First-principles data

Mg2ScAs2 (P-3m1), (10-10) biaxial strain, ε = -1% by HSE06+D3(BJ) -> calculated band gap 0.00 eV
Cu5In2 (Cccm) by WC -> calculated band gap 0.00 eV
C6H18B3Cl6N3Ge3 (R3c) by LAK -> calculated band gap 5.27 eV
rhombohedral BiFeO3 (R3c), +5.4% shear strain between [1-100] and [11-20] by DFT (r2SCAN) -> calculated band gap 1.89 eV
Gd2Rh3Al (R-3m), at p = 7.5 GPa by hybrid DFT (HSE06) -> calculated band gap 0.00 eV
Ag8In3Sn (R3m), uniaxial strain ∥ [0001]: +3% by rev-vdW-DF2 -> calculated band gap 0.00 eV
LiScSeTe (R3m) by revM06 -> calculated band gap 3.20 eV
Y2ZnPtO6 (C2/m) by HSE12s -> calculated band gap 3.97 eV